crystal, space group, functional, result
Mg3Rh3Ge, R-3m, DFT-r2SCAN, interband ε2 (0.5 eV) 17; interband ε2 (0.75 eV) 15; interband ε2 (1 eV) 30; interband ε2 (1.25 eV) 38; interband ε2 (1.5 eV) 26; interband ε2 (2 eV) 25
Sc3CuSi2, Pnma, DFT-r2SCAN, absorption of a small sphere in water (400 to 700 nm) 19 μm²/μm³; absorption of a small sphere in water (700 to 1350 nm) 4.7 μm²/μm³
CoPtSe4, C2/m, r2SCAN+rVV10, wavelength (dip in reflectance) 650 nm; reflectance (dip in reflectance) 46 %
La3RhGa2, Pnma, DFT-r2SCAN, plasma frequency 1.80 eV; rms Fermi velocity 2.15 ×10⁵ m/s; resistivity times mean free path 35.3 ×10⁻¹⁶ Ω m²; lowest plasma frequency 1.22 eV; highest plasma frequency 2.39 eV; resistivity times mean free path along best axis 20.8 ×10⁻¹⁶ Ω m²
Ti3RhGe2, Immm, DFT-r2SCAN, volume 16 Å³ per atom
Ba3SrAu2, C2/m, r2SCAN+rVV10, nearest neighbours (Sr–Au) 3.15 Å; nearest neighbours (Ba–Au) 3.20 Å
KBa3NbO6, R-3c, DFT-r2SCAN, volume 17 Å³ per atom
Sr3RuC4, C2/m, DFT-r2SCAN, plasma frequency 1.00 eV; rms Fermi velocity 2.36 ×10⁵ m/s; resistivity times mean free path 128 ×10⁻¹⁶ Ω m²; lowest plasma frequency 0.72 eV; highest plasma frequency 1.28 eV; resistivity times mean free path along best axis 93.5 ×10⁻¹⁶ Ω m²
Rb3Pt2O4, Cmcm, DFT-r2SCAN, distance to the next valence band of its spin 0.00 eV
NpTiI6, P-31m, r2SCAN+U+rVV10, volume 42 Å³ per atom
La2YHfAs4, P2/m, r2SCAN+rVV10, reflectance (450 nm) 38 %; reflectance (550 nm) 38 %; reflectance (633 nm) 36 %; reflectance (650 nm) 36 %
Y2MnAl3, R-3m, DFT-r2SCAN, log moment slope with log volume 0.65; hydrostatic bulk modulus 78.5 GPa